We ran r2SCAN+SOC on a neutral Y vacancy (V_Y) (next to 8 Cu and 4 Si) in yttrium copper silicide (Y2Cu3Si) [Fmmm, orthorhombic] (36-atom cell, chemical potentials of the pure elements) (remark: doubtful: it includes the strain energy of another functional's geometry) and found that its defect formation energy is 3.89 eV.
We ran r2SCAN on a neutral Te vacancy (V_Te) in In2TeS4 [I4/m, tetragonal] (28-atom supercell) and found that its mean outward relaxation of the nearest neighbours around the defect is 0.079 Å and its greatest distance moved by any host atom is 0.158 Å.
When SrPtIn intermetallic [P31m, trigonal] is calculated with HSE12, the density of states within about 0.4 eV of the Fermi energy is 0.390 states/eV per atom.
We ran r2SCAN on Bi substituting for Te (next to 4 Hg) in MgCd2Hg2Te5 [F222] (1 in 15) and found that its a is 6.532 Å, its lattice constant b is 6.512 Å, its lattice parameter c is 33.11 Å, its avg. dopant–NN distance (4 neighbors) is 2.829 Å and its relative variation of the volume per atom is 0.468 %.
We ran r2SCANh on ScInCrWO8 [P3m1] (remark: doubtful: it includes the strain energy of another functional's geometry) and found that its ΔH_mix relative to ScInW2O8 (P-3m1) and ScInCr2O8 (P-3m1) is 6.520 meV per atom.
We ran N12 on the (010) surface plane of indium aluminum phosphide (InAl2P3) [Cc, monoclinic] (17.8 Å thick film) and found that its valence band maximum below the vacuum level is 5.33 eV.
We ran rVV10 on PtTeSeS3 [P1, triclinic] and found that its density of states within about 0.4 eV of the Fermi energy is 0.279 states/eV per atom, its Voigt–Reuss–Hill shear modulus is 16.48 GPa, its Hill-averaged Young's modulus is 42.41 GPa, its ΔH_mix relative to PtTeSe4 (C2/m) and PtTeS4 (C2/m) is 6.111 meV per atom and its VRH Poisson's ratio is 0.287.
We ran HSEsol on rocksalt InP [Fm-3m, cubic] and found that its density of states within about 0.4 eV of the Fermi energy is 0.408 states/eV per atom.
When the (110) surface plane of RhCoAl2 intermetallic [Fm-3m, cubic] (4.1 Å thick film) is calculated with MS-B86bl, the density of states within about 0.2 eV of the Fermi energy is 0.767 states/eV per atom.
We ran HSEsol on a Zn-on-Ge substitution (Zn_Ge) in hexagonal GeSb4Te7 [P-3m1, trigonal] (1 out of 4) and found that its computed widest gap in the density of states around EF is 0.412 eV and its computed highest occupied to lowest unoccupied eigenvalue gap is 0.412 eV. Experimentally, GeSb4Te7 (amorphous) has an optical gap of 0.5 eV (film, optical transmission).
When the (10-10) surface plane of tantalum molybdenum nitride (Ta2MoN3) [P-62m, hexagonal] (13.4 Å thick film) is calculated with r2SCAN, the E_surf is 2.88 J m⁻².
When RaIrPtSe5O [P1, triclinic] is calculated with PBEsol, the density of states within about 0.4 eV of the Fermi energy is 0.610 states/eV per atom.